Calculated properties

compound & symmetry & functional & formation energy from the elements [eV atom⁻¹] \\
\hline
SmZn$_{3}$ & Pnma & PBE & -0.36 \\
AgPbO$_{2}$Cl & Cmcm & HSE06 & -0.47 \\
Cs$_{2}$PbHgCl$_{6}$ & C2/m & r²SCAN+rVV10 & -1.64 \\
Cs$_{2}$LiAuCl$_{6}$ & I4/mmm & r²SCAN+rVV10 & -1.60 \\
RbLiF2 & I-42d & r²SCAN+rVV10 & -3.01 \\
LiMnPO$_{4}$·6H$_{2}$O & R3c & r²SCAN+U+rVV10 & -1.44 \\
GdScS$_{3}$ & Pnma & r2SCAN & -2.29 \\
Nb4Fe7Ge6 & Im-3m & PBEsol & -0.33 \\
AuAsSe & P21/c & r²SCAN+rVV10 & -0.09 \\
Er$_{3}$Pd$_{2}$Al$_{3}$Si & P$\bar{6}$2m & PBE & -0.75 \\
Na$_{2}$SnBr$_{6}$ & P$\bar{3}$1m & vdW-DF3-opt2 & -1.06 \\
Cs4CaCl6 & R-3c & r²SCAN+rVV10 & -2.49 \\
olivine LiYGeO4 & - & HSE06 & -2.60 \\
NaLi$_{2}$AlH$_{6}$ & R3 & r2SCAN & -0.31 \\
Nb4Ir4Be3Ga4 & P-43m & r2SCAN & -0.38 \\
Ta$_{5}$Co$_{2}$B$_{12}$ & Immm & r2SCAN & -0.61 \\
NaLi3N4 & Pmmm & r2SCAN & -0.28 \\
perovskite SmTiO$_{3}$ & - & r2SCAN & -3.50 \\
HfOS & P6$_{3}$mc & r²SCAN+rVV10 & -2.72 \\
MgTa$_{2}$B$_{4}$C & P6$_{3}$/mmc & r2SCAN & -0.55 \\
CsNiO$_{2}$ & I$\bar{4}$2d & r2SCAN & -1.23 \\
SrAcVTcO6 & P21/m & r2SCAN & -2.87 \\
Nb8Sb & R-3 & PBE & -0.07 \\
LiAc$_{2}$BiO$_{6}$ & P2$_{1}$/c & r2SCAN & -2.57 \\